DFT results

formula, case, method, zero-point energy correction to the activation energy from the adsorbed state [eV], "zero-point correction to E_TS, with the separated reactants as the zero of energy [eV]", zero-point vibrational contribution to ΔE_ads in the pre-reaction state [eV], "ΔE_ZPE of the product state, referenced to the separated reactants [eV]"
"alpha-cristobalite SiO2 (101) surface, single silanol coverage 4.9 /nm²", "reaction O-H* + VOCl3 → O-VCl3(OH)* (addition across a double bond), cell cross-section 1.63 nm² parallel to the surface", r2SCAN+rVV10, -0.06, -0.04, 0.02, -0.01